| crystal | case | functional | remark | quadrupole coupling C_Q of ¹⁷O [MHz] | field-gradient asymmetry η |
|---|---|---|---|---|---|
| amorphous InGaZnO4 of low density (5.24 g/cm³) | O atom (bonded to 1 In and 2 Ga at 1.85 to 2.11 Å), defect-free, quenched sample 8 | DFT-r2SCAN | such values missed their lab check; a learned potential made the glass | 5.82 | 0.34 |